{"formula": "wurtzite AlN", "sg": "P63mc", "case": "S on N's site next to a vacancy of Al, charge 0, spin 1, about Cs symmetry, nucleus: N with 4 Al at 1.89 to 1.90 Å, 2.9 Å from the atom with the most spin, mean of 2 alike, the lower in isotropic coupling's size of 2 such", "xc": "PBEsol on HSE06 geometries", "isotropic ¹⁴N hyperfine coupling a [MHz]": 1.26, "axial ¹⁴N hyperfine coupling b (A∥ = a + 2b) [MHz]": 1.08, "quadrupole coupling eQVzz/h of ¹⁴N [MHz]": -0.06, "net spin on the atom (in its Voronoi cell) [electrons]": 0.039}
{"formula": "cubic BN", "case": "point defect Cr_B, charge -2, spin 5/2, about Td symmetry, nucleus: N with 4 B at 1.53 to 1.58 Å, 4.0 Å from the atom with the most spin, mean of 12 alike", "xc": "HSE06", "isotropic ¹⁴N hyperfine coupling a [MHz]": 2.00, "axial ¹⁴N hyperfine coupling b (A∥ = a + 2b) [MHz]": 0.15, "quadrupole coupling eQVzz/h of ¹⁴N [MHz]": -0.64, "field-gradient asymmetry η": 0.03, "net spin on the atom (in its Voronoi cell) [electrons]": 0.010, "net s spin on the atom (in its PAW sphere) [electrons]": 0.003}